Within rev-vdW-DF2, B in place of one Ti atom 4.5 Å below the Si-terminated C49-TiSi2(021) surface (axes a < c < b, B relaxes off the site) (remark: this method missed its lab check on pure metals; the real surface would probably be partly covered by its own adatoms; a host atom moved far off its site) is found to have an E_form(B_Ti) with respect to BH3(g) − 3/2 H2(g) and solid Ti of 3.03 eV. Within HSE06 on r2SCAN geometries, an O atom (bonded to 2 In and 2 Zn; 3.43 Å from the defect) at interstitial H (charge +1; as a hydroxyl; nearest metals Zn at 2.6 Å, In at 2.6 Å, In at 2.7 Å, Zn at 2.9 Å and Zn at 3.1 Å) in low-density amorphous InGaZnO4 (5.24 g/cm³) (remark: such values missed their lab check; a learned potential made the glass) is found to have a ¹⁷O quadrupolar coupling constant C_Q of 2.14 MHz.